First-principles data

TPSS gives In3PAsSb (space group Imm2) (-0.75% isotropic strain within the (001) plane) an energy relative to the unstrained structure of 0.919 meV atom⁻¹ and an average in-plane stress (tensile positive) of -0.515 GPa.

MACE-MPA-0 (machine-learned potential) predicts that ordered Sn0.5Si1.5GeC (space group Pmm2) (+0.8% isotropic strain within the (001) plane) (remark: doubtful: it relaxed to a cell whose proportions differ from the given one's by over 8%) has an energy relative to the unstrained structure of 0.698 meV atom⁻¹ and an average in-plane stress (tensile positive) of 0.841 GPa.

revPBE predicts that ordered Ba0.5Ca0.5NbO3 (space group P4/mmm) (-1.5% isotropic strain within the (001) plane) has an energy relative to the unstrained structure of 6.764 meV atom⁻¹ and an average in-plane stress (tensile positive) of -5.536 GPa.

DFT (PBEsol) gives ordered Cd0.875Hg0.125S (space group Cm) (-2% isotropic strain within the (010) plane) an energy relative to the unstrained structure of 5.079 meV atom⁻¹ and an average in-plane stress (tensile positive) of -1.461 GPa.

PET-MAD-S 1.6 (machine-learned potential) gives ordered W0.25Mo0.75 (space group P2/m) (-1.5% isotropic strain within the (001) plane) an energy relative to the unstrained structure of 7.998 meV atom⁻¹ and an average in-plane stress (tensile positive) of -5.435 GPa.

DFT (PBE) predicts that In2AlSbAs2 (space group I-4m2) (-3% isotropic strain within the (001) plane) has an energy relative to the unstrained structure of 12.76 meV atom⁻¹ and an average in-plane stress (tensile positive) of -2.387 GPa.

PET-OMAD-S (machine-learned potential) predicts that ordered ZnS0.25Se0.5Te0.25 (space group I-4) (+0.75% [100] uniaxial strain) has an energy relative to the unstrained structure of 0.182 meV atom⁻¹ and a uniaxial tensile stress (negative in compression) of 0.350 GPa.

PET-MAD-S 1.6+D3(BJ) (machine-learned potential) predicts that YSc2InN4 (space group I4/mmm) (+2.25% shear, axes [110] and [001]) has an energy relative to the unstrained structure of 2.457 meV atom⁻¹ and a shearing stress (τ) of 2.854 GPa.

PET-OMat-S (machine-learned potential) gives 3C-SiC (space group F-43m) (+2.4% uniaxial strain along [001]) an energy relative to the unstrained structure of 6.165 meV atom⁻¹ and a uniaxial tensile stress (negative in compression) of 7.982 GPa.

DFT (PBEsol) gives HgZn2O3 (space group R3) (+2.4% biaxial strain in the (0001) plane) an energy relative to the unstrained structure of 6.034 meV atom⁻¹ and an average in-plane stress (tensile positive) of 3.100 GPa.

MACE-MPA-0 (machine-learned potential) predicts that Sr2TiNbO6 (space group P4/mmm) (-3% (001) biaxial strain, out-of-plane dimension fixed) has an energy relative to the unstrained structure of 34.66 meV atom⁻¹ and an average in-plane stress (tensile positive) of -15.63 GPa.

PET-MAD-S 1.6 (machine-learned potential) gives Nb2W3 (space group Fmmm) (-3% biaxial strain in the (001) plane) an energy relative to the unstrained structure of 33.37 meV atom⁻¹ and an average in-plane stress (tensile positive) of -11.39 GPa.